1. SrTiO₃ in its perovskite form, (001) film clamped to the lattice of CaRuO3, space group I4cm, pseudocubic axes a ≤ b, single domain at 0 K and fixed strain: DFT (LDA) (remark: the same calculation in r2SCAN+rVV10 missed its lab check; seems to include a switch that may be irreversible; the cell is polar, so this may be a frozen ferroelectric's response; r2SCAN+rVV10 missed a lab check of how strain shifts anatase's soft mode; omits the quantum motion that keeps real SrTiO3 non-polar) through-thickness polarization induced by a 1 MV/cm field (polarity with the stronger response) 43.05 μC cm⁻², volumetric energy storage density (ESD) at 1 MV/cm across the film thickness in the softer bias polarity 2.58 J/cm³
2. rutile TiO₂ supercell (8 formula units) with 1 Al and 1 Ta substituting for Ti atoms, lowest arrangement found, (110) film clamped to the lattice of RuO2, space group Cm, the ideal rutile cell's axes a ≤ b, single domain at 0 K and fixed strain: r2SCAN+rVV10 with PBEsol's Born charges and ε∞ (remark: this method missed its lab check; for one orientation of the dopants; seems to include a switch that may be irreversible; the cell is polar, so this may be a frozen ferroelectric's response; r2SCAN+rVV10 missed a lab check of how strain shifts anatase's soft mode; undoped rutile TiO2 comes out much too soft) through-thickness polarization induced by a 1 MV/cm field (polarity with the stronger response) 24.54 μC cm⁻², volumetric energy storage density (ESD) at 1 MV/cm across the film thickness in the softer bias polarity 11.20 J/cm³